HfSe, (11-20)-oriented film, ≈9-Å-thick layer by LDA+SOC => work function φ 3.84 eV
TaMn2Al (#225), (110) slab, 4.2 Å thin film by PBEsol => near-Fermi-level density of states (DOS, window half-width ≈ 0.2 eV) 0.827 states/eV per atom, spin polarization near the Fermi level -32.21 %, maximum local spin moment 1.900 Bohr magnetons
Cu3Au-type PdAu3, (111) slab, 7.0 Å thin film by PBE (remark: doubtful: it includes the strain energy of another functional's geometry) => surface energy γ 0.78 J m-2
RuCo2 (#12), (001) slab, 11.4 Å thin film by SevenNet-l3i5 (machine-learned potential) => surface energy γ 3.26 J m-2
HfZrCu2Si4 (#99), Ga_Si (site 1 of 3), 1 out of 16 by PBE (remark: doubtful) => near-Fermi-level density of states (DOS, window half-width ≈ 0.4 eV) 0.388 states/eV per atom
In (Im-3m) by LDA => density of states at the Fermi energy 0.469 states/eV per atom, average Fermi velocity 14.32 10⁵ m/s
HfTiS4 (#7), (010) slab, 12.4 Å thin film by PET-OMAD-S (machine-learned potential) => surface energy γ 0.97 J m-2
rocksalt CeAs by PBEsol => unit cell dimension a 5.879 Å [experiment: a = 6.06 Å (NaCl type (B1))]